First-principles data

monoclinic ordered Ta0.25Nb0.75N (Pm, #6), -1% axial strain in the [010] direction
functional: DFT (LDA)
mean density of states in a window of roughly ±0.2 eV centred on EF: 0.296 states/eV per atom